Calculated properties

a-SiO₂ with a surface OH coverage of 4.1 per nm², reaction O-H* + TiCl4 → O-TiCl3* + HCl at a full inhibitor layer of bis(dimethylamino)dimethylsilane (bound by SiMe2(NMe2)2 + H* → SiC4H12N* + C2H7N; 2.1 per nm²), lateral cell area 1.45 nm², under 10 Pa of gas by transition-state theory on r²SCAN+rVV10 (remark: not checked against measurements; one patch of a glass that a learned potential made; the slab has a lower form; with estimated vibrations) → Arrhenius E_a of the reaction from the adsorbed state at 250 °C 0.57 eV, log10(A / s⁻¹) for the reaction from the adsorbed state at 250 °C 13.1, log10 k_fwd (k_fwd in s⁻¹, adsorbed reactant) at 250 °C 7.6, log10 of the reverse rate constant in s⁻¹ at 250 °C 10.8, log10 of the reactive sticking probability at 250 °C -3.5
amorphous Si3N4 with 4.3 NH2 and 4.3 NH per nm², reaction N-H* + Ru(acac)3 → N-Ru(acac)2* + Hacac (Ru(acac)3 = tris(acetylacetonato)ruthenium) at a full inhibitor layer of acetic acid (bound by AcOH + NH2* → C2H3O2* + NH3; 4.3 per nm²), 1.16 nm² cell, gas at 10 Pa by transition-state theory on optB88-vdW//r²SCAN+rVV10 (remark: not checked against measurements; crowded by its periodic images; from a constrained structure, not a true saddle; its edge-sharing tetrahedra may be unusually reactive; one patch of a glass that a learned potential made; the slab has a lower form; with estimated vibrations) → Arrhenius E_a of the reaction from the adsorbed state at 250 °C 3.84 eV, log10 k_fwd (k_fwd in s⁻¹, adsorbed reactant) at 250 °C -25.4
clean W(110), reaction [C4H10O3P]H* + Hf(NEtMe)4 → [C4H10O3P]Hf(NEtMe)3* + HNEtMe (Hf(NEtMe)4 = tetrakis(ethylmethylamido)hafnium) at a full inhibitor layer of butylphosphonic acid (bound by BuPO3H2 → PC4H10O3* + ½ H2; 5.4 per nm²), less one molecule per cell,, lateral cell area 1.48 nm², under 10 Pa of gas by transition-state theory on r²SCAN+rVV10 (remark: not checked against measurements; a higher saddle may lie on the way; an unconfirmed saddle; the reference layer relaxed to a lower form; with estimated vibrations) → Arrhenius E_a of the reaction from the adsorbed state at 250 °C 0.84 eV, log10(A / s⁻¹) for the reaction from the adsorbed state at 250 °C 9.4, log10 k_fwd (k_fwd in s⁻¹, adsorbed reactant) at 250 °C 1.3, log10 of the reactive sticking probability at 250 °C -13.4
clean Ru(0001), reaction HfCl4 → HfCl3* + Cl* at a full inhibitor layer of butylamine (bound by BuNH2 → C4H10N* + ½ H2; 2.5 per nm²), less one molecule per cell,, lateral cell area 1.57 nm², under 10 Pa of gas by transition-state theory on optB88-vdW//r²SCAN+rVV10 (remark: not checked against measurements; with estimated vibrations) → Arrhenius E_a of the reaction from the adsorbed state at 250 °C 0.22 eV, log10 k_fwd (k_fwd in s⁻¹, adsorbed reactant) at 250 °C 11.0, log10 of the reverse rate constant in s⁻¹ at 250 °C 11.9, log10 of the one-way (forward) rate per site in s⁻¹ at 250 °C, with no reverse reaction 4.1
bare TiN(100), reaction RuCp2 → C10H9Ru* + H* (by C-H scission, with the H going to the surface's N; RuCp2 = bis(cyclopentadienyl)ruthenium) at a full inhibitor layer of acetic acid (bound by AcOH → C2H3O2* + ½ H2; 5.6 per nm²), 1.78 nm² cell, gas at 10 Pa by transition-state theory on optB88-vdW//r²SCAN+rVV10 (remark: not checked against measurements; a higher saddle may lie on the way; with estimated vibrations) → Arrhenius E_a of the reaction from the adsorbed state at 250 °C 3.41 eV, log10 k_fwd (k_fwd in s⁻¹, adsorbed reactant) at 250 °C -20.1, log10 of the one-way (forward) rate per site in s⁻¹ at 250 °C, with no reverse reaction -27.3
a-Al₂O₃ with a surface OH coverage of 7.2 per nm², reaction O-H* + MoF6 → O-MoF5* + HF at a full inhibitor layer of acetic acid (bound by AcOH + OH* → C2H3O2* + H2O; 5.4 per nm²), less one molecule per cell,, lateral cell area 1.11 nm², under 10 Pa of gas by transition-state theory on HSE06-D3(BJ)//r²SCAN+rVV10 (remark: not checked against measurements; one patch of a glass that a learned potential made; the reference layer relaxed to a lower form; the slab has a lower form; with estimated vibrations) → Arrhenius E_a of the reaction from the adsorbed state at 400 °C 1.86 eV, log10 k_fwd (k_fwd in s⁻¹, adsorbed reactant) at 400 °C -3.7, log10 of the reverse rate constant in s⁻¹ at 400 °C 0.6, log10 of the reactive sticking probability at 400 °C -16.1